1. GaAs(110) terminated by one OH per surface Ga atom and one H per surface As atom, recoil ejection of OH from the surface, COM kick to OH along the outward normal, E_recoil = 4.743 eV, 1 O-Ga bond to slab, group's O at depth 0.49 Å from topmost atom, A_cell = 1.35 nm², T = 0 K, one run: r2SCAN molecular dynamics rise of the OH (at 7.62 fs) 0.53 Å, rise of the OH (at 16.37 fs) 1.04 Å, rise of the OH (at 26.87 fs) 1.51 Å, rise of the OH (at 41.87 fs) 2.03 Å, rise of the OH (at 59.87 fs) 2.53 Å, rise of the OH (at 80.87 fs) 3.00 Å
2. a-InGaZnO4 with OH (reconstructed), recoil ejection of OH from the surface, one run with OH recoiling as a unit at an initial 5.342 eV along the outward normal, bound to the surface by 2 O–Zn bonds, its O starting 0.61 Å below the uppermost atom, 1.16 nm² supercell at 0 K: r2SCAN molecular dynamics (remark: a learned potential made the glass) rise of the OH (at 7.12 fs) 0.54 Å, rise of the OH (at 15.27 fs) 1.06 Å, rise of the OH (at 24.27 fs) 1.52 Å, rise of the OH (at 37.77 fs) 2.05 Å, rise of the OH (at 52.77 fs) 2.52 Å, rise of the OH (at 72.27 fs) 3.03 Å